[MS1] Rb2KCu3As2 in R-3m: E_form = -0.27 eV/atom
[DFT (PBEsol)] Cs2NbBr2I4 in I4/mmm, neutral Nb vacancy, 36-atom cell: N(E) within ~0.4 eV of EF = 0.524 states/eV per atom
[DFT (r2SCAN)] (110)-oriented ScIrCoIn surface in F4̄3m, d_slab = 4.4 Å: vacuum work function = 3.70 eV
[DFT (PBEsol)] Rb₂UO₄ (rubidium monouranate) in I4/mmm, neutral Rbᵢ defect, 35-atom simulation cell: largest host-atom relaxation distance = 0.514 Å
[hybrid DFT (HSE06)] (101)-oriented RhPt₄Al₅ surface in P4/m, d_slab = 11.3 Å: vacuum work function = 4.62 eV
[hybrid DFT (HSE06)] (101̄0)-oriented RbK₂I₃ surface in P3̄m1, d_slab = 13.1 Å: theoretical VBM–CBM gap = 3.52 eV
[DFT (r2SCAN)] Hf₃Fe₂Ni in P4/mmm: N(E) within ~0.4 eV of EF = 0.691 states/eV per atom
[DFT (PBEsol)] (110)-oriented Pt₂PdB surface in Cmcm, d_slab = 9.7 Å: vacuum work function = 5.40 eV
[r2SCAN+SOC] MgAuCu₂ in P4/mmm, neutral V_Au defect, relative to the pure elements, supercell of 32 atoms: energy of formation = 1.59 eV
[optB88-vdW] AgInSn2 in P4/mmm, (110) surface, 7.0 Å film: N(E) within ~0.2 eV of EF = 0.376 states/eV per atom
[SCAN] B3P2As in P3m1: theoretical lowest direct bandgap = 2.996 eV
[r2SCAN50] Al₂WO₆ in P3̄1m, neutral V_Al defect, 27-atom simulation cell (remark: doubtful): theoretical width of the largest electronic gap close to EF = 3.918 eV
[r2SCAN+rVV10] γ-InSe in R3m, Li substituting for Se (site 1 of 2), 1 in 14 (remark: doubtful): substitution energy E_sub = 1.68 eV
[PET-OMat-S+D3(BJ) (machine-learned potential)] ordered In₀.₅Ga₀.₅S₀.₂₅Se₀.₇₅ in Pm: GH = 17.27 GPa, Hill-averaged Young's modulus = 43.47 GPa, Voigt-Reuss-Hill Poisson ratio ν_VRH = 0.258
[DFT (r2SCAN)] Ti₂Pt₃ in Cmcm: N(E) within ~0.2 eV of EF = 0.588 states/eV per atom
[revTPSS] (110)-oriented SnGe₅ surface in Cmc2₁, H-capped slab of thickness 12.3 Å: conduction band minimum below the vacuum level = 3.60 eV